Within DFT (r2SCAN), the (101) surface of tetragonal ScAgTe2 (space group P-421m, tetragonal) (15.1 Å thick layer) is found to have an ionization potential of 5.25 eV. Within hybrid DFT (HSE06), a silicon-for-carbon substitution (Si_{C}) in a sheet of LiCN4H2O (1/4 substitution) (remark: doubtful) is found to have an ionization potential of 5.82 eV. The (001) surface of monoclinic KFeCl4 (space group P21/c, monoclinic) (14.6 Å thick layer) was studied in hybrid DFT (HSE06), where its ionization potential equals 8.57 eV. The (010) surface of CuBSe2 (space group Pna21) (11.0 Å film) was studied in N12-SX, where its ionization potential equals 5.54 eV. The (100) surface of monoclinic Sr3V2O8 (space group C2, monoclinic) (4.4 Å thick layer) was studied in DFT (PBEsol), where its ionization potential equals 5.32 eV. Within r²SCAN+D3(BJ), the (11-20) surface of CsRbAuCl (space group R3m) (9.6 Å film) is found to have an ionization potential of 4.64 eV. The (10-10) surface of Ga2AlSb3 (space group P63mc) (3.7 Å film) was studied in DFT (r2SCAN), where its ionization potential equals 5.26 eV. Within DFT (LDA), the (010) surface of Li3Tl2Br5 (space group C2/m) (6.3 Å film) is found to have an ionization potential of 6.05 eV.